When orthorhombic Sb2Se3(100) covered by cubic ScS(100) is calculated with r2SCAN+rVV10 with HSE06 band edges (remark: this method failed a lab check: a barrier's change between two metals on one substrate), the Schottky barrier to the conduction band is 0.0658 eV and the Schottky barrier to the valence band is 1.28 eV.